Simulation summary

compound & space group & system & functional & computed bandgap [eV] & measured \\
\hline
Nb-Ni compound Nb2Ni & I4/mcm, tetragonal & - & HSEsol & 0.00 & - \\
(11-20)-oriented Ti4C2SSe surface & P-6m2, hexagonal & film thickness 8.0 Å & HSE06 & 0.00 & - \\
YScTa2Ir4Sb3P & Pm, monoclinic & - & HSE06 & 1.41 & - \\
Pt-Al compound Pt2Al & - & (100) slab, ≈11 Å thick, Pt → Ir substitution at the outermost Pt sites & r²SCAN & 0.00 & - \\
(0 0 1)-oriented trirutile-type MgBi2O6 surface & - & film thickness 4.9 Å & evGW0@r²SCAN & 3.94 & bulk MgBi2O6 (P42/mnm): optical gap 1.8 eV (diffuse reflectance) \\
Mg-La compound MgLa2 & Cmcm, orthorhombic & (0 0 1) surface plane, film thickness 11.4 Å & HSE06 & 0.00 & - \\
La2AgSi (lanthanum silver silicide) & P2_1/m, monoclinic & - & LDA & 0.00 & - \\
Sn2Se3 (tin selenide) & R-3m, rhombohedral & 2D sheet, N = 2 layers & PBEsol+D3(BJ) & 0.00 & - \\
Sc-Cu-Zn compound Sc6Cu5Zn & Cmmm, orthorhombic & - & PBEsol & 0.00 & - \\
YScTa2O8 (yttrium scandium tantalum oxide) & P2, monoclinic & - & mBJ & 5.31 & - \\
(0 0 1)-oriented LiInSi2O6 clinopyroxene surface & - & film thickness 7.6 Å & PBEsol & 1.57 & - \\
LT-TiPtGe & - & - & vdW-DF3-opt2 & 0.90 & - \\
Ti-Ag-Al compound TiAg2Al & - & (110) slab, approximately 8 Å thick & vdW-DF-C09 & 0.00 & - \\
LuGe (lutetium germanide) & P2_1/m, monoclinic & - & PBEsol & 0.00 & - \\
Zr-Co-Ni compound Zr2Co2Ni & Immm, orthorhombic & - & LDA & 0.00 & - \\
Zr-Ru-Cu compound Zr5Ru4Cu & P4/mmm, tetragonal & (1 1 0) surface plane, film thickness 4.6 Å & HSE06 & 0.00 & - \\
WMoSe2Te2 & C2/m, monoclinic & 2D sheet, N = 2 layers & HSE06+D3 & 1.33 & - \\
Sc-Zn-Ga compound ScZn2Ga2 & I4/mmm, tetragonal & (1 0 0) surface plane, film thickness 7.8 Å & WC & 0.00 & - \\
Co-Ni-Cu compound CoNiCu4 & P3m1, trigonal & - & HSE06 & 0.00 & - \\
PbHg3Se4 (lead mercury selenide) & I-42m, tetragonal & - & r²SCAN & 0.83 & - \\
MgAl2Se3S & Cm, monoclinic & - & evGW0@r²SCAN & 3.95 & - \\
MgSc5Ni6 & Immm & - & HSEsol & 0.00 & - \\
(1 0 0)-oriented Fr2MoOCl5 surface & I4mm, tetragonal & film thickness 10.9 Å & HSE06 & 2.55 & - \\
IrAu2Zn5 & I4/mmm & - & PBEsol & 0.00 & - \\